Within BLYP, hexagonal AsNiPZr2 (P63/mmc) is found to have a density of states within about 0.2 eV of the Fermi level of 0.210 states/eV per atom.
Within r²SCAN, TiWAl6 (C2/m) (+1% uniaxial strain along [100], other dimensions held) is found to have a density of states within about 0.2 eV of the Fermi level of 0.194 states/eV per atom, an energy relative to the unstrained cell of 1.301 meV/atom and a uniaxial stress, positive in tension of 2.795 GPa.
Within HSE06, monoclinic As2BaPd2 (C2/m) (P = 3 GPa) (remark: doubtful) is found to have a density of states within about 0.2 eV of the Fermi level of 0.339 states/eV per atom.
Within LDA, tetragonal AgAuPt6 (P4/mmm) (+3% equibiaxial strain in (001)) is found to have a density of states within about 0.2 eV of the Fermi level of 0.908 states/eV per atom and a mean in-plane stress, positive in tension of 5.460 GPa.
Within PBEsol+SOC, tetragonal CuPt6Zr (P4/mmm) is found to have a density of states within about 0.2 eV of the Fermi level of 0.883 states/eV per atom.
Within r²SCAN, cubic RuZn7 (Fm-3m) (uniaxially strained by -2% along [001]) is found to have a density of states within about 0.2 eV of the Fermi level of 0.463 states/eV per atom and a uniaxial stress, positive in tension of -1.676 GPa.
Within MGGAC, tetragonal EuNiSn3 (I4mm) is found to have a density of states within about 0.2 eV of the Fermi level of 0.408 states/eV per atom, a spin polarisation near the Fermi level of 24.88 % and a largest spin moment on one atom of 6.562 μB.
orthorhombic CaOPdS2 (Cmcm) (same cell size and shape as SrPdS2O) was studied in vdW-DF3-opt2, where its density of states within about 0.2 eV of the Fermi level equals 0.460 states/eV per atom.
1T-vanadium(IV) telluride (uniaxially strained by +1% along [0001]) was studied in TM, where its density of states within about 0.2 eV of the Fermi level equals 0.743 states/eV per atom, its mean Fermi velocity equals 2.330 10⁵ m/s, its spin polarisation near the Fermi level equals 49.15 % and its largest spin moment on one atom equals 1.170 μB.
Within r²SCAN, cubic niobium(II) sulfide (NbS) (Fm-3m) is found to have a density of states within about 0.2 eV of the Fermi level of 0.903 states/eV per atom, a mean Fermi velocity of 7.227 10⁵ m/s and an energy relative to the NiAs type structure of 469.1 meV/atom.
V3Ir2 (P4/mmm) was studied in LDA, where its density of states within about 0.2 eV of the Fermi level equals 1.010 states/eV per atom.
rhombohedral C4MoNb3 (R-3m) was studied in r²SCAN, where its density of states within about 0.2 eV of the Fermi level equals 0.391 states/eV per atom, its shear modulus (Hill average) equals 207.4 GPa, its Young's modulus (Hill average) equals 511.5 GPa, its elastic constant C11 equals 581.8 GPa, its elastic constant C12 equals 172.8 GPa and its elastic constant C13 equals 204.3 GPa.
Within LDA, tetragonal AgAu3In3Sb2 (I-4m2) (-1% equibiaxial strain in (110)) is found to have a density of states within about 0.2 eV of the Fermi level of 0.282 states/eV per atom.
monoclinic BaIn4Sb2 (C2/m) (under +0.75% shear between [001] and [010]) was studied in LDA, where its density of states within about 0.2 eV of the Fermi level equals 0.300 states/eV per atom.
orthorhombic CrTiV (Imma) was studied in GGA-PBEsol, where its density of states within about 0.2 eV of the Fermi level equals 0.957 states/eV per atom, its shear modulus (Hill average) equals 56.81 GPa, its Young's modulus (Hill average) equals 153.8 GPa, its Poisson's ratio (Hill average) equals 0.354, its longitudinal speed of sound in a polycrystal equals 6.422 km/s and its transverse speed of sound in a polycrystal equals 3.053 km/s.
A15 SnV3 (Pm-3n) was studied in r²SCAN+rVV10, where its density of states within about 0.2 eV of the Fermi level equals 1.423 states/eV per atom.
rhombohedral CoInS2 (R-3m) was studied in r²SCAN, where its density of states within about 0.2 eV of the Fermi level equals 0.440 states/eV per atom, its mean Fermi velocity equals 3.041 10⁵ m/s, its shear modulus (Hill average) equals 32.62 GPa, its Young's modulus (Hill average) equals 85.34 GPa, its elastic constant C11 equals 133.9 GPa and its elastic constant C12 equals 67.45 GPa.
Within r²SCAN, cubic LiMnPd2 (Fm-3m) (same cell size and shape as MnPd2Ga) is found to have a density of states within about 0.2 eV of the Fermi level of 0.224 states/eV per atom, a mean Fermi velocity of 9.202 10⁵ m/s, a spin polarisation near the Fermi level of -5.09 % and a largest spin moment on one atom of 4.083 μB.
cubic Cr7Ni (Im-3m) was studied in LDA, where its density of states within about 0.2 eV of the Fermi level equals 1.125 states/eV per atom and its largest spin moment on one atom equals 0.000 μB.
cubic Cr6InSi (Pm-3) (+2% equibiaxial strain in (001)) was studied in r²SCAN, where its density of states within about 0.2 eV of the Fermi level equals 0.672 states/eV per atom and its mean in-plane stress, positive in tension equals 6.339 GPa.
Within r²SCAN+D3(BJ), tetragonal Al2LaSiZn (I4mm) is found to have a density of states within about 0.2 eV of the Fermi level of 0.473 states/eV per atom.
Within LDA, tetragonal CoHf5Os4 (P4/mmm) is found to have a density of states within about 0.2 eV of the Fermi level of 0.401 states/eV per atom.
PdRu8 (I4/mmm) was studied in MVS, where its density of states within about 0.2 eV of the Fermi level equals 1.059 states/eV per atom.
rhombohedral AgBaGaMg (R3m) (P = 6 GPa) was studied in HSE06, where its density of states within about 0.2 eV of the Fermi level equals 0.474 states/eV per atom and its mean Fermi velocity equals 4.123 10⁵ m/s.
cubic Ir4MgY (F-43m) was studied in PBEsol+SOC, where its density of states within about 0.2 eV of the Fermi level equals 0.930 states/eV per atom.
NbS2 (R-3m) was studied in HSE06+D3(BJ), where its density of states within about 0.2 eV of the Fermi level equals 0.530 states/eV per atom and its mean Fermi velocity equals 5.045 10⁵ m/s.
Within WC, cubic CoSiTi (F-43m) is found to have a density of states within about 0.2 eV of the Fermi level of 1.895 states/eV per atom and a mean Fermi velocity of 1.494 10⁵ m/s.
Within BEEF-vdW, triclinic Al5Ir4 (P-1) (same cell size and shape as Ag4Al5) is found to have a density of states within about 0.2 eV of the Fermi level of 0.769 states/eV per atom.
Within LDA, A15 Nb3Si (Pm-3n) (-2.4% biaxial strain in the (111) plane) is found to have a density of states within about 0.2 eV of the Fermi level of 1.204 states/eV per atom, an energy relative to the unstrained cell of 19.11 meV/atom and a mean in-plane stress, positive in tension of -8.346 GPa.
monoclinic NiSn (C2/m) was studied in r²SCAN, where its density of states within about 0.2 eV of the Fermi level equals 0.331 states/eV per atom.
orthorhombic NbV3 (Cmcm) was studied in LDA, where its density of states within about 0.2 eV of the Fermi level equals 1.677 states/eV per atom.
Within GGA-PBEsol, rhombohedral CrNbO3 (R-3c) is found to have a density of states within about 0.2 eV of the Fermi level of 0.624 states/eV per atom, a spin polarisation near the Fermi level of 50.04 % and a largest spin moment on one atom of 3.471 μB.